Computed values

Formula; Space group; Case; Functional; Remark; Result
isolated system of one neutral niobium atom and one neutral platinum atom; -; lowest electronic state found, classical scattering by the repulsive part of the potential, by centre-of-mass energy; scalar-relativistic r²SCAN; not checked against measurements; "momentum-transport cross section for collisions at 100 eV 4.93 Å²; momentum-transport cross section for collisions at 300 eV 3.33 Å²; momentum-transport cross section for collisions at 1000 eV 1.98 Å²; momentum-transport cross section for collisions at 3000 eV 1.11 Å²"
tin substituting for gallium together with added hydrogen near the amorphous Al2O3/amorphous InGaZnO4 interface; -; 2.5 Å into the amorphous InGaZnO4 from interface 1; HSE06; one site in one model; total spin moment in charge state +2 0.00 μB
bare C54-phase TiSi2(001); -; "N atom (in C2H6N; bonded to 2 C, and to Si of the surface) of reacted Sn(NMe2)4 (split into C2H6NSn (on Si and Ti), 2 × C2H6N (on Ti) and C2H6N (on Si)), coverage 0.64 per nm²"; PBEsol ΔSCF on r²SCAN+rVV10 geometries; "not checked against measurements; the thin slab distorts; the surface is metastable, as it has a lower form; other products may be lower"; work-function-corrected N 1s binding energy shift (adsorbate-free surface Φ added) from N bonded to 2 C and Sn in tetrakis(dimethylamido)tin(IV) vapour -1.06 eV
quartz (SiO2); P3221, no. 154; beryllium atom occupying a silicon lattice site (Be_Si), net spin 1 μB at charge -1 and 0 μB at charge -2; HISS; this method missed its lab check; "E(−1/−2) - E_VBM 4.01 eV; E_CBM - E(−1/−2) 4.97 eV"